Calculated properties

- ZrTi2O6 (Cm): r2SCAN meta-GGA static relative permittivity 34.2
- NaTl3Br4 (Cmmm): r2SCAN0+SOC computed minimum direct band gap 3.296 eV